| crystal | space group | expt. | method | remark | K_0 [GPa] |
|---|---|---|---|---|---|
| HfSr2Te4 | #55 | - | SevenNet-l3i5+D3(BJ) (machine-learned potential) | - | 38 |
| PdBaO3 | #186 | - | DFT (PBEsol) | - | 70 |
| SrCO3 | #160 | SrCO3 (strontianite (aragonite type), Pnma): bulk modulus = 59 GPa (single crystal, 298 K, adiabatic, from single-crystal stiffnesses, Brillouin spectroscopy) | DFT (PBEsol) | - | 56 |
| ordered Cd0.4Hg0.6Te | #119 | - | Stillinger-Weber (force field) | - | 42 |
| ScZn3AlO6 | R3m | - | rigid-ion Morse (force field) | - | 181 |
| BaCaSbBr | R-3m | - | PET-OMat-S (machine-learned potential) | - | 26 |
| TiLa2Te | #166 | - | DFT (PBEsol) | not the ground state | 44 |
| Sn4NiIr | #123 | - | PET-OMat-S (machine-learned potential) | - | 90 |
| AlGaB2As3P | #6 | - | DFT (PBEsol) | - | 96 |
| Hf2Nb5VS12 | P1 | - | MACE-MPA-0 (machine-learned potential) | - | 47 |
| ordered Ba0.5Ca0.5GeO3 | #225 | - | rigid-ion Morse (force field) | - | 199 |
| Ca2Ti2SnO8 | C2/m | - | Hartree-Fock | - | 146 |
| Zr2GeC | #160 | - | DFT (PBEsol) | - | 152 |
| ordered HgSe0.75Te0.25 | #8 | - | Stillinger-Weber (force field) | - | 49 |
| Ta2MoN3 | R32 | - | HSE12s | - | 388 |
| CuPd2Pt | #65 | - | EAM (force field) | - | 214 |
| Al4GaN5 | Immm | - | SevenNet-0 (machine-learned potential) | - | 275 |
| CuIr3Y2 | #166 | - | DFT (PBEsol) | - | 188 |
| InRu2Y3 | #123 | - | DFT (PBEsol) | - | 92 |
| Tl2MgSeSTe2 | #1 | - | DFT (PBEsol) | - | 25 |
| HgPb2S3 | #63 | - | DFT (PBEsol) | - | 57 |
| Ti3W5 | C2 | - | DFT (PBEsol) | - | 229 |
| CuYOTe | #129 | - | SevenNet-0 (machine-learned potential) | - | 81 |
| ordered Nb2Si0.5Ge0.5C | #187 | - | DFT (PBEsol) | - | 212 |